Simulation summary

[DFT (PBEsol)] rhombohedral ZrHfCN in R3m, No. 160, neutral vacant nitrogen site (Va_N), 28-atom supercell: mean outward shift of the defect site's first shell of neighbours = 0.063 Å, largest shift of a host atom = 0.067 Å
[DFT (PBEsol)] monoclinic InSc3Y2N6 in Cm, No. 8, neutral antisite indium on the yttrium sublattice (In_Y) (site 1 of 2), 24-atom supercell: mean outward shift of the defect site's first shell of neighbours = 0.004 Å, largest shift of a host atom = 0.066 Å
[DFT (PBEsol)] Y2Sc3AlN6 in Cm, neutral N vacancy (next to 1 Al), 36-atom cell: mean outward shift of the defect site's first shell of neighbours = 0.077 Å, largest shift of a host atom = 0.097 Å
[DFT (PBEsol)] GaAl2PAs2 in P3m1, neutral Al-on-P antisite, 24-atom cell: mean outward shift of the defect site's first shell of neighbours = 0.144 Å, largest shift of a host atom = 0.163 Å
[DFT (PBEsol)] layered α-AlLiO2, neutral vacant lithium site (Va_Li), 64-atom supercell: mean outward shift of the defect site's first shell of neighbours = 0.046 Å, largest shift of a host atom = 0.090 Å
[DFT (PBEsol)] rhombohedral Ta2AgLiO6 in R3, No. 146, neutral vacant tantalum site (Va_Ta) (site 1 of 2), 40-atom supercell: mean outward shift of the defect site's first shell of neighbours = 0.148 Å, largest shift of a host atom = 0.919 Å
[DFT (r2SCAN)] Pb3ZrTi2O9 in Pm, neutral Pb vacancy (6-fold site), 30-atom cell: mean outward shift of the defect site's first shell of neighbours = 0.260 Å, largest shift of a host atom = 0.676 Å
[DFT (PBEsol)] triclinic AlGaS3 in P-1, No. 2, neutral antisite aluminum on the sulfur sublattice (Al_S) (next to 1 Al and 3 Ga), 30-atom supercell: mean outward shift of the defect site's first shell of neighbours = 0.137 Å, largest shift of a host atom = 0.628 Å
[DFT (PBEsol)] InGaZnO4 in R3m, neutral O vacancy (next to 1 Ga and 3 In), 28-atom cell: mean outward shift of the defect site's first shell of neighbours = -0.006 Å, largest shift of a host atom = 0.126 Å
[rev-vdW-DF2] trigonal PtSnS4 in P3m1, No. 156, neutral antisite sulfur on the platinum sublattice (S_Pt), 24-atom supercell: mean outward shift of the defect site's first shell of neighbours = 0.083 Å, largest shift of a host atom = 0.111 Å
[DFT (PBEsol)] trigonal Pt2Si in P31m, No. 157, neutral antisite silicon on the platinum sublattice (Si_Pt) (4-fold site), 27-atom supercell: mean outward shift of the defect site's first shell of neighbours = 0.285 Å, largest shift of a host atom = 0.869 Å
[DFT (PBEsol)] Co3NiGeSi3 in R3, neutral Si vacancy, 32-atom cell: mean outward shift of the defect site's first shell of neighbours = -0.013 Å, largest shift of a host atom = 0.142 Å
[DFT (PBEsol)] cubic Li3Sb, neutral vacant lithium site (Va_Li) (next to 8 Li), 32-atom supercell: mean outward shift of the defect site's first shell of neighbours = -0.147 Å, largest shift of a host atom = 0.147 Å
[DFT (r2SCAN)] tetragonal GeSi2C2Sn in I-4m2, No. 119, neutral vacant carbon site (Va_C), 30-atom supercell: mean outward shift of the defect site's first shell of neighbours = -0.059 Å, largest shift of a host atom = 0.310 Å
[DFT (r2SCAN)] β-Si3N4, neutral vacant silicon site (Va_Si), 42-atom supercell: mean outward shift of the defect site's first shell of neighbours = 0.123 Å, largest shift of a host atom = 0.209 Å
[DFT (PBE)] zincblende BiGa in F-43m, No. 216, neutral antisite bismuth on the gallium sublattice (Bi_Ga), 32-atom supercell: mean outward shift of the defect site's first shell of neighbours = 0.277 Å, largest shift of a host atom = 0.277 Å
[DFT (r2SCAN)] monoclinic NbTaNa2O6 in C2, No. 5, neutral vacant sodium site (Va_Na) (site 2 of 2), 30-atom supercell: mean outward shift of the defect site's first shell of neighbours = -0.032 Å, largest shift of a host atom = 0.436 Å
[DFT (PBEsol)] orthorhombic ordered In0.5Al0.5P in Pmc21, No. 26, neutral antisite aluminum on the indium sublattice (Al_In), 32-atom supercell: mean outward shift of the defect site's first shell of neighbours = -0.138 Å, largest shift of a host atom = 0.141 Å
[DFT (PBE)] orthorhombic AlGaAsSb in Pmm2, No. 25, neutral antisite arsenic on the gallium sublattice (As_Ga), 32-atom supercell: mean outward shift of the defect site's first shell of neighbours = 0.107 Å, largest shift of a host atom = 0.204 Å
[DFT (LDA)] cubic TiBaO3, neutral vacant oxygen site (Va_O), 40-atom supercell: mean outward shift of the defect site's first shell of neighbours = 0.117 Å, largest shift of a host atom = 0.117 Å
[DFT (r2SCAN)] trigonal Zn3SeTe2 in P3m1, No. 156, neutral antisite selenium on the tellurium sublattice (Se_Te) (site 1 of 2), 24-atom supercell: mean outward shift of the defect site's first shell of neighbours = -0.122 Å, largest shift of a host atom = 0.153 Å
[DFT (r2SCAN)] orthorhombic TiTa3C4 in Cmmm, No. 65, neutral vacant tantalum site (Va_Ta) (site 1 of 2), 32-atom supercell: mean outward shift of the defect site's first shell of neighbours = 0.059 Å, largest shift of a host atom = 0.144 Å
[DFT (PBEsol)] MgZnSe2 in P3m1, neutral Mg vacancy, 36-atom cell: mean outward shift of the defect site's first shell of neighbours = -0.218 Å, largest shift of a host atom = 0.261 Å
[DFT (PBEsol)] tetragonal ordered Hg0.25Zn0.75S in P-4m2, No. 115, neutral antisite sulfur on the mercury sublattice (S_Hg), (001) biaxial strain ε = +1.2% (indexed on the ordered crystal's axes), 32 atoms per cell: mean outward shift of the defect site's first shell of neighbours = -0.043 Å, largest shift of a host atom = 0.532 Å
[DFT (PBE)] orthorhombic BaK2Si4 in Ima2, No. 46, neutral vacant barium site (Va_Ba) (16-fold site), 28-atom supercell: mean outward shift of the defect site's first shell of neighbours = 0.013 Å, largest shift of a host atom = 0.985 Å
[rev-vdW-DF2] rhombohedral ZrPbTe3 in R3m, No. 160, neutral vacant zirconium site (Va_Zr), 35-atom supercell: mean outward shift of the defect site's first shell of neighbours = -0.017 Å, largest shift of a host atom = 0.119 Å
[DFT (r2SCAN)] SnGeSiN4 in Pm, neutral Ge-on-Si antisite (site 1 of 2), 28-atom cell: mean outward shift of the defect site's first shell of neighbours = 0.081 Å, largest shift of a host atom = 0.094 Å
[DFT (PBE)] rhombohedral Ga2BiLaO6 in R3, No. 146, neutral antisite bismuth on the gallium sublattice (Bi_Ga) (site 1 of 2), 30-atom supercell: mean outward shift of the defect site's first shell of neighbours = 0.173 Å, largest shift of a host atom = 0.998 Å
[DFT (PBEsol)] cubic K3Sb, neutral vacant antimony site (Va_Sb), 32-atom supercell: mean outward shift of the defect site's first shell of neighbours = -0.038 Å, largest shift of a host atom = 0.302 Å
[DFT (r2SCAN)] B2NP in R3m, neutral P vacancy, 28-atom cell: mean outward shift of the defect site's first shell of neighbours = -0.202 Å, largest shift of a host atom = 0.354 Å
[DFT (r2SCAN)] cubic CuMg3O4 in Pm-3m, No. 221, neutral vacant oxygen site (Va_O) (next to 6 Mg), 32-atom supercell: mean outward shift of the defect site's first shell of neighbours = 0.065 Å, largest shift of a host atom = 0.065 Å
[DFT (PBEsol)] BeGeCTe in I212121, neutral Be vacancy, under +3% of biaxial strain in the (010) plane (on the ordered crystal's own axes), 32-atom cell: mean outward shift of the defect site's first shell of neighbours = 0.226 Å, largest shift of a host atom = 0.246 Å